DFT results

1. GaSb, (110)-plane biaxial strain: +1.5%: LDA volume 28 Å³ per atom
2. Pt3Ni2Ag (space group P4/mmm): vdW-DF-C09 (remark: doubtful: it includes the strain energy of another functional's geometry) formation energy 0.0 eV per atom